Computed values

When AuCd (space group Pnma) is calculated with DFT (PBE) (remark: doubtful: it includes the strain energy of another functional's geometry), the ΔEf is -0.16 eV/atom. Measurements on AuCd (phase not stated) find a formation enthalpy of -0.201 eV/atom (298.15 K).
When SiSn (space group Fm-3m) (+1.5% biaxial strain in the (001) plane) is calculated with DFT (r2SCAN) (remark: without LO-TO splitting), the highest phonon wavenumber at q = 0 (without LO–TO splitting) is 196 cm-1.
When Nb3Hf2C2N3 (space group Imm2) is calculated with MACE-MPA-0 (machine-learned potential) (remark: without LO-TO splitting), the highest phonon wavenumber at q = 0 (without LO–TO splitting) is 567 cm-1.
When Mg2CdHgTe4 (space group Cm) (+1% biaxial strain in the (010) plane) is calculated with GLLB-SC, the calculated energy gap is 1.69 eV.
When hexagonal La2O3 (space group P-3m1) (+3% uniaxial strain along [11-20]) is calculated with GW (G0W0 from PBE), the calculated energy gap is 5.06 eV. Experimentally, unstrained La2O3 (P-3m1) has a band gap of 6.0 eV (indirect, approximate).
When SnTe (space group Pnma) is calculated with rev-vdW-DF2, the ΔEf is -0.28 eV/atom. In experiments on SnTe (cubic, Fm-3m), the formation enthalpy is -61.1 kJ/mol.
When Sn4Se5S3 (space group Cm) (Cm order with 58% unlike pairs) is calculated with PBE0@PBE, the calculated min. direct gap is 2.194 eV.
When Ba2TiSnO6 (space group P4/mmm) (-1% biaxial strain in the (110) plane) is calculated with DFT (r2SCAN), the volume is 13.3 A^3/atom.